DFT results

h-BN (monolayer, free-standing), defect: Ga_N by dielectric-dependent range-separated hybrid r2SCAN (remark: such values missed their lab check) => transition level ε(+/0) measured from the VBM 2.82 eV, ε(+1/0) vs. vacuum -5.02 eV, acceptor ionization energy (0/−) 5.69 eV, ε(0/-1) vs. vacuum -2.16 eV
Al(N(CH₃)₂)3I/Al₃Ta(110) (Al-terminated) by optB88-vdW//rev-vdW-DF2 (remark: the same calculation in rev-vdW-DF2 missed its lab check) => ΔE_form, energy zero set by solid Al and CH₄, NH₃, HI and H₂ gases 0.34 eV
3C-SiC crystal (F-43m) with 1.8×10²¹ phosphorus atoms per cubic centimeter incorporated on 3.7% of its silicon sites, periodic array of neutral dopants, at the undoped r2SCAN lattice, no spin-orbit coupling by LAK on r2SCAN geometries (remark: not checked against measurements) => EF − EC (undoped host with the same number of electrons in jellium) 0.699 eV
α-quartz silicon dioxide (space group P3₂21), F-F pair (Fᵢ–Fᵢ), charge -1, spin 1/2, about C1 symmetry, nucleus: Si with 2 F at 1.66 to 1.70 Å and 4 O at 1.68 to 1.85 Å, 1.85 Å from the atom with the most spin by PBEsol on HSE06 geometries (remark: this charge is never the stable one; HSE06, which gave the structure, may spread the hole too far; the isotropic part lacks core polarization) => Si-29 contact hyperfine constant 16.0 MHz, ²⁹Si anisotropic HFCC A_aniso (A∥ = A_iso + 2A_aniso) 0.27 MHz
monoclinic HfO2 (space group P21/c), Ti on Hf's site next to a vacancy of O, charge +1, spin 1/2, on the O site with 3 Hf at a mean 2.08 Å, about C1 symmetry, nucleus: Hf with 6 O at 2.00 to 2.21 Å, 3.56 Å from the atom with the most spin by HSE06 hybrid DFT (remark: hardly checked against measurements for such a metal; the isotropic part lacks core polarization) => ¹⁷⁷Hf HFC principal value Aii (lowest in magnitude) -3.32 MHz, ¹⁷⁷Hf principal hyperfine coupling constant (middle by magnitude) -5.81 MHz, largest-magnitude principal value of the ¹⁷⁷Hf hyperfine tensor -6.06 MHz
the aqueous cleavage of the Si-Si bond of Si(SiH3)2(OH)-SiH3 (a cluster model of silicon) by HF with acetic acid, 3 further explicit waters, etchant at 1 mol/L, its parts already together, associative path by LC-ωPBE-D3(BJ)/SMD//B3LYP-D4 (remark: this method missed its lab check) => Gibbs free energy barrier at 25 °C (largest rise from the reactants or any preceding minimum) 101.4 kJ mol⁻¹, log10 of the reaction rate per bond in 1/s from the Eyring equation at 25 °C with the preassociated etchant complex at 1 M -5.0
atomic iodine adsorbed on NiAl(110) exposing both Al and Ni atoms by rev-vdW-DF2 => zero-point energy change on adsorption (ΔZPE) 0.01 eV, net charge of the adsorbed species by Bader analysis -0.39 e, adsorbate-induced work function change, one adsorbate per 0.94 nm² -0.20 eV, ω_max of the adsorbate (harmonic) 103 cm⁻¹
hydroxylated tetragonal SrTiO3(001), SrO-ended, with 3.3 OH that bridge two Sr and 3.3 lattice OH per nm², etch step HCl(g) → Cl (on 2 Sr) + H (on 1 OH) (HCl splitting its H-Cl bond, starting over Sr and O), 1.21 nm² cell by r2SCAN+rVV10 (remark: not checked against measurements; no saddle was found; the surface is metastable, as it has a lower form) => barrier height measured from the initial state of the reaction path 0.00 eV
the reaction C6H6* → cyclo[CCHCHCHCHCH]* + H* on Ru(0001) by harmonic transition-state theory on RPBE//rev-vdW-DF2 => base-10 logarithm of the forward reaction rate constant in s⁻¹ at 200 °C 4.7, base-10 logarithm of the forward reaction rate constant in s⁻¹ at 300 °C 6.1, base-10 logarithm of the forward reaction rate constant in s⁻¹ at 400 °C 7.2, log10 of the site-normalized backward rate constant in s⁻¹ at unit coverages, 300 °C 8.4, common logarithm of the reaction probability per molecule striking the surface from the gas at 300 °C -4.6
the gas-phase dissociation GeH → Ge + H by ωB97M-V//ωB97X-D3(BJ) (remark: not checked against measurements; an atom's spin-orbit lowering may be too small) => bond dissociation energy D_0 2.81 eV
Ir single atom + V_Se(top) + V_Se(bottom), nearest pair, in free-standing 1T-PtSe₂ monolayer by RPBE on r2SCAN+rVV10 geometries (remark: the same calculation in r2SCAN+rVV10 missed its lab check; a lower state that displaces an atom of the sheet isn't counted) => binding strength at the deepest site, measured from the isolated atom (positive if bound) 4.57 eV, ΔE at the most stable site, relative to an adatom on the defect-free sheet -1.42 eV
CH3F adsorbed on Si-terminated C54-TiSi2(111) by optB88-vdW//rev-vdW-DF2 (remark: the same calculation in rev-vdW-DF2 missed its lab check on binding energies) => ΔG_ads (harmonic approximation, 200 °C, 10 Pa) 0.72 eV, ΔG_ads (harmonic approximation, 300 °C, 10 Pa) 0.91 eV, ΔG_ads (harmonic approximation, 400 °C, 10 Pa) 1.09 eV